{"compound": "Y₂Co₂Si₂C", "space_group": "C2/m", "method": "DFT-r2SCAN", "nearest neighbours (Co–C) [Å]": 1.77, "nearest neighbours (Co–Si) [Å]": 2.30, "nearest neighbours (Y–C) [Å]": 2.56}
{"compound": "La₂RhIr₃Sb₄", "space_group": "P-4m2", "method": "DFT-r2SCAN", "nearest neighbours (Ir–Sb) [Å]": 2.60, "nearest neighbours (Rh–Sb) [Å]": 2.67, "nearest neighbours (La–Rh) [Å]": 3.45}
{"compound": "VCr₂Mn", "space_group": "F-43m", "method": "DFT-r2SCAN", "nearest neighbours (Cr–Cr) [Å]": 2.57, "nearest neighbours (V–Cr) [Å]": 2.57, "nearest neighbours (V–Mn) [Å]": 2.57}
{"compound": "La₄AsS₃", "space_group": "Pm-3m", "method": "r2SCAN+rVV10", "nearest neighbours (La–As) [Å]": 2.98, "nearest neighbours (La–S) [Å]": 2.98}